Calculated properties

Calculations on interstitial ruthenium diffusion in SiGe (ordered zinc-blende, charge state 0, unpaired electrons: 2) with r2SCAN meta-GGA (remark: The search reached its limit of time before it had tried every likely hop, so a lower path is likelier than usual) yield a migration energy for three-dimensional diffusion of 1.07 eV. Calculations on interstitial F in Ca5(BO3)3F in Cm with r²SCAN with HSE06 band edges (remark: further charges may be stable) yield a zero-phonon line for electron capture in charge state 0 of 4.44 eV, a relaxation energy E_rel (electron capture, initial charge 0) of 2.12 eV, an average phonon energy ⟨ħω⟩ for electron trapping at a defect of charge 0 of 70 meV, a classical barrier height E_b for radiationless electron capture at defect charge 0 of 0.63 eV, an E_em (radiative e⁻ capture, initial charge 0) of 2.31 eV and an emission FWHM at 300 K for electron capture in charge state 0 of 0.97 eV. With HSE06 hybrid DFT, we obtain for P_{S} in RbPt2S3 in R-3m, #166 a (0/+1) thermodynamic transition level above the valence band edge of 0.60 eV, a (0/+1) thermodynamic transition level below the conduction band edge of 1.57 eV, a (−1/0) thermodynamic transition level above the valence band edge of 1.24 eV and a (−1/0) thermodynamic transition level below the conduction band edge of 0.93 eV. Calculations on a self-localized hole in Cu2CdGeSe3S in Cm, #8 with r2SCAN meta-GGA (remark: no self-trapped carrier was found) yield a self-trapping energy E_ST of 0.00 eV.